r2SCAN gives monoclinic V2Pt5NiSi8 [Pm, no. 6] an avg. distance from V to its 10 NNs of 2.628 Å.